Calculated properties

polar orthorhombic ZrO2 doped with 6.25% Sc (cation-site basis) with both compensating (1.56%) and uncompensated (3.12%) vacancies on the O sites, stress-free, one quasi-random Zr30Sc2O61 cell, uniform polarization reversal with oxygen crossing the cation planes, through Pbcm / HSE06 on r²SCAN+rVV10 geometries / calculated band gap (at the transition state): 1.60 eV